Calculations on Ru(cymene)(chd) adsorbed on Ru(0001) precovered with 5.0 O per nm² (1.59 nm² cell, chd: 1,3-cyclohexadiene, cymene: p-cymene) with rev-vdW-DF2 yield a shortest C–Ru bond length between adsorbate and surface of 2.41 Å, a shortest H–Ru bond length between adsorbate and surface of 1.98 Å, a max. Ru-C bond length (adsorbate) of 2.25 Å, a maximum C–C bond distance in the adsorbate of 1.54 Å and an adsorbate C–H bond length of 1.15 Å.